Calculated properties

When a (010) slab of CuRuO4 (Pnc2) is calculated with r2SCAN meta-GGA, the surface energy σ is 0.8 J m⁻². We ran r2SCAN meta-GGA on the (010) surface of ZnGa3ON3 (P1) and found that its surface energy σ is 1.4 J m⁻². When the (111) surface of SrYScTe4 (P2/m) is calculated with r2SCAN meta-GGA, the surface energy σ is 0.3 J m⁻². We ran r2SCAN meta-GGA on a (001) slab of CuAl2-type Ta2Ni (no spin) and found that its surface energy σ is 3.0 J m⁻². When a (20-21) slab of 312 MAX phase Ti3GeC2 is calculated with r2SCAN meta-GGA, the surface energy σ is 2.1 J m⁻². When the (10-2) surface of CsLiCrO4 (P21/c) (no spin) is calculated with r2SCAN meta-GGA, the surface energy σ is 0.3 J m⁻². When a (111) slab of Tb2V2O7 (Fd-3m) is calculated with r2SCAN meta-GGA, the surface energy σ is 0.9 J m⁻². When the (110) surface of cubic SrTiO3 (Pm-3m) is calculated with r2SCAN meta-GGA (remark: may be polar), the surface energy σ is 3.7 J m⁻². When a (001) slab of CClF3 (Cmc2_1) is calculated with r2SCAN+rVV10, the surface energy σ is 0.1 J m⁻². When a (10-13) slab of NiVTe2 (P-3m1) is calculated with r2SCAN meta-GGA, the surface energy σ is 0.5 J m⁻². We ran r2SCAN+D4 on a (01-12) slab of La2Ga2Se (R-3m) and found that its surface energy σ is 1.2 J m⁻². We ran r2SCAN meta-GGA on the (21-30) surface of MnSe (P63mc) and found that its surface energy σ is 0.5 J m⁻². When a (10-11) slab of Sc3Tc (P6_3/mmc) is calculated with r2SCAN meta-GGA (remark: perhaps lowered by a distortion), the surface energy σ is 1.2 J m⁻². When a (110) slab of HgIn6Te4 (P-1) is calculated with r2SCAN+rVV10, the surface energy σ is 0.4 J m⁻². We ran r2SCAN meta-GGA on a (001) slab of MoSb14O24 (P1) and found that its surface energy σ is 0.1 J m⁻². When a (081) slab of Mg5Zn6 (Cmmm) is calculated with r2SCAN meta-GGA, the surface energy σ is 0.8 J m⁻². When a (21-31) slab of Ho3ScO6 (R-3) is calculated with r2SCAN meta-GGA, the surface energy σ is 1.4 J m⁻². We ran r2SCAN+rVV10 on the (301) surface of Ta8Ru (I4/mmm) and found that its surface energy σ is 3.0 J m⁻². We ran r2SCAN+D4 on a (0001) slab of Sc2GeI2 (R-3m) and found that its surface energy σ is 0.1 J m⁻². When a (101) slab of Ag2In2TeS3 (C2) is calculated with r2SCAN+rVV10, the surface energy σ is 0.5 J m⁻². We ran r2SCAN meta-GGA on a (111) slab of Cu2ZnSiTeS3 (Cm) and found that its surface energy σ is 0.5 J m⁻². We ran r2SCAN meta-GGA on the (101) surface of HfSi (Cmcm) and found that its surface energy σ is 1.6 J m⁻². We ran r2SCAN meta-GGA on a (20-1) slab of RuIr2Te6 (C2/m) and found that its surface energy σ is 0.8 J m⁻². We ran r2SCAN+rVV10 on a (100) slab of TlLa4Te3 (Pm-3m) and found that its surface energy σ is 0.7 J m⁻².